At the DFT-r2SCAN level, a H–vacancy defect pair (H_{i}–V_{Hf}) in monoclinic HfO2 [P21/c] (total magnetic moment 1 μB for q = -2 and 0 μB for q = -3) (remark: one charge is never the lowest (negative U); such values missed their lab check) shows an effective phonon energy ħΩ in charge state -2, along the -2/-3 configuration coordinate of 31 meV, a ΔE_rel at q = -3, initial geometry q = -2 of 1.54 eV, a Huang–Rhys factor in charge state -3, starting from the geometry of charge state -2 of 40, an effective phonon energy ħΩ in charge state -3, along the -2/-3 configuration coordinate of 34 meV and a photoluminescence linewidth at 0 K for recombination of a conduction-band electron with the defect in charge state -2 of 0.56 eV.
According to LAK on r²SCAN geometries, an O atom (bonded to 1 In, 1 Ga and 2 Zn at 1.95 to 2.10 Å) in amorphous mixed oxide of indium, gallium and zinc in the atomic proportions 2:1:2 (non-defective cell, melt-quench realization 7) (remark: such values missed their lab check; a learned potential made the glass) has an electric quadrupole coupling constant C_Q of the O-17 nucleus of 2.23 MHz.
According to r²SCAN molecular dynamics, the recoil ejection of Sb from the surface of clean GaSb(110) (topmost Sb, bonded to 3 Ga atoms of the slab, initial velocity along the outward normal, 1.58 nm² supercell, T = 0 K) (remark: not checked against measurements) has a residual outward Ek of escaped Sb (est., E_recoil = 7.927 eV) of 0.56 eV, a residual outward Ek of escaped Sb (est., E_recoil = 8.382 eV) of 1.35 eV and a residual outward Ek of escaped Sb (est., E_recoil = 9.371 eV) of 2.78 eV.
At the B3LYP-D4/C-PCM level, the aqueous oxidation of the Si-H bond of Si(SiH3)3-H (a cluster model of silicon) by HO2⁻ (6 further explicit waters, etchant at 1 mol/L, one-step oxidation) (remark: this method missed its lab check) shows a free energy rise between the two structures that determine the ωB97M-V barrier (25 °C) of 98.2 kJ mol⁻¹.